r2SCAN predicts that an O atom (bonded to 3 In and 1 Zn; 3.86 Å from the defect) at interstitial H (charge -1; as H on metal; nearest metals Ga at 1.6 Å, Zn at 1.8 Å, Zn at 2.5 Å, Ga at 2.6 Å and Zn at 2.7 Å) in a-InGaZnO4 (cooling rate 3 K/ps) (remark: such values missed their lab check; a learned potential made the glass; usually not the lowest form at this charge) has a C_Q (e²qQ/h) of ¹⁷O of 2.12 MHz and an electric field gradient asymmetry parameter of 0.47.

transition-state theory on optB88-vdW//r2SCAN+rVV10 gives the reaction Mo(CO)6 → Mo(CO)5* + CO* at a full inhibitor layer of butylphosphonic acid (bound by BuPO3H2 → PC4H10O3* + ½ H2; 5.9 per nm²) on clean (110) surface of molybdenum (in-plane cell area 1.54 nm², pressure of the gas 10 Pa) (remark: not checked against measurements; a surface atom is drawn up, over an unknown barrier; from a constrained structure, not a true saddle; its electronic state is in doubt; the inhibitors move aside, over an unknown barrier; with estimated vibrations) a common logarithm of the forward reaction rate coefficient (per second, from the adsorbed state) at 250 °C of -61.7.

ωB97M-V/SMD//B3LYP-D4 gives the neutral aqueous hydrolysis of Si(OH)F2-F at the Si–F bond (associative pathway in pure water, 3 extra explicit H2O) (remark: this method missed its lab check) an E_elec(RC) rel. to isolated reactants of -32.7 kJ mol⁻¹, an electronic energy of TS1 (Si–O bond formation) relative to the isolated reactants of -30.5 kJ mol⁻¹, an electronic energy of INT1 (adduct) relative to the isolated reactants of -43.5 kJ mol⁻¹, a ΔE(TS2, H transfer) relative to separated reactants of -37.1 kJ mol⁻¹, a relative electronic energy of the second intermediate (adduct, separated reactants set to zero) of -53.1 kJ mol⁻¹ and a relative electronic energy of TS3 (Si-F scission, separated reactants set to zero) of -12.4 kJ mol⁻¹.

r2SCAN-D4//ωB97X-D3(BJ) predicts that the gas-phase dissociative ionization e⁻ + AlMe(OEt) → AlMe⁺ + OEt + 2 e⁻ (remark: not checked against measurements; a structure keeps a stray imaginary mode) has a thermochemical reaction threshold ΔE(0 K) of 11.01 eV.

r2SCAN+rVV10 gives one Y atom on free-standing pristine monolayer GaS (at the transition state for passing through) an absolute out-of-plane displacement from the sheet mid-plane of 4.26 Å, an atoms-in-molecules (AIM) charge on Y of 1.05 e, an Y magnetic moment (Hirshfeld) of 1.52 Bohr magnetons, a N↑ − N↓ of 3 Bohr magnetons, a closest Y–S distance of 2.65 Å and a closest Y–Ga distance of 3.26 Å.

transition-state theory on r2SCAN+rVV10 gives Si3H8 adsorbed on model SiOCH: methylated a-SiO2, 2.8 Si-CH3 nm⁻², 1.4 OH nm⁻² (in-plane cell area 1.45 nm², pressure of the gas 10 Pa) (remark: not checked against measurements; one patch of a glass that a learned potential made; the slab may have a lower form) a log10 θ_mol,eq (fractional, non-reactive) at 250 °C of -8.8.

PBEsol ΔSCF on HSE06 geometries gives an O atom (bonded to 1 Ga at 1.91 Å, 2 Zn at 2.02 to 2.27 Å and 1 In at 2.25 Å; 2.4 Å from the defect's centre; 5.1 Å into the amorphous InGaZnO4 from the interface) at an O vacancy (charge 0; 6.4 Å into the amorphous InGaZnO4 from the interface) in a stack of amorphous Al2O3 on an amorphous InGaZnO4 substrate (remark: atoms' shifts narrowly missed their lab check; one small model of the interface) a defect-induced shift in the O 1s binding energy of the same atom of 0.65 eV, an O 1s ΔBE, initial-state part (with defect minus without, same atom) of 0.93 eV and a core-hole screening contribution to the O 1s shift with respect to the same atom in the absence of the defect of -0.28 eV.

r2SCAN predicts that a W dopant on a Sn site (W_Sn) in rutile SnO2 (remark: the spin is unsure) has an unpaired electron count at charge +2 of 0.0 and an unpaired electron count at charge +1 of 1.

optB88-vdW//rev-vdW-DF2 gives an adlayer of atomic H on Al/Ni-terminated NiAl(110) (0.94 nm² cell) (remark: not checked against measurements) an E_f per adsorbate at 14.9 nm⁻² (average, referenced to H2(g)) of -0.11 eV and an E_f per adsorbate at 17.0 nm⁻² (average, referenced to H2(g)) of -0.09 eV.

LC-ωPBE-D3(BJ)/SMD//B3LYP-D4 with no outer waters gives the aqueous conversion of [GaCl3(H2O)] (tetrahedral, singlet) to [GaCl3(H2O)3] (octahedral, singlet) (stoichiometry completed with H₂O(l)) (remark: not checked against measurements) a Gibbs energy change under standard-state conditions at 25 °C of 35.1 kJ mol⁻¹.

CCSD(T)//ωB97X-D3(BJ) predicts that the gas-phase dissociative ionization e⁻ + 4-MeC6H4NH2 → C7H8N (SMILES Cc1ccc([NH])cc1) + H⁺ + 2 e⁻ (parent molecule: 4-methylaniline) has a thermochemical reaction threshold ΔE(0 K) of 17.43 eV.

DD-PBE0 on HSE06 geometries gives an O-site vacancy (V_O) in rutile TiO2 (#136) (charge +1, spin 1/2, about Cs symmetry, nucleus: O with 3 Ti at 1.87 to 2.00 Å, 2.0 Å from the atom with the most spin) (remark: the defect's images may have set the spin's place; its structure isn't quite that of the measured centre) an isotropic hyperfine parameter a for ¹⁷O of 6.37 MHz, an axial component of the ¹⁷O hyperfine tensor, (A∥ − A_iso)/2 of -3.12 MHz and a site spin magnetisation (Voronoi-cell integration) of 0.013 electrons.